Simulation summary

Q: What does transition-state theory on optB88-vdW//r2SCAN+rVV10 (no better than guessing on published processes) give for the initial uptake of Mo(CO)6 after the inhibitor 1,2,4-triazole (100 Pa; a full layer wherever it stays) on bare W(110) vs. amorphous Si₃N₄ (4.3 nm⁻² NH₂, 4.3 nm⁻² NH) (10 Pa precursor partial pressure) (remark: r2SCAN+rVV10 missed its lab check on sticking probabilities; first steps on ideal surfaces, not a film's selectivity; one patch of a glass that a learned potential made; the slab has a lower form; this approach missed its lab check on selectivity; uptake on W(110) may be too high)?
A: The orders of magnitude by which uptake on W(110) is faster than on Si₃N₄ at 150 °C is 10.4, the orders of magnitude by which uptake on W(110) is faster than on Si₃N₄ at 250 °C is 9.0 and the orders of magnitude by which uptake on W(110) is faster than on Si₃N₄ at 350 °C is 7.6.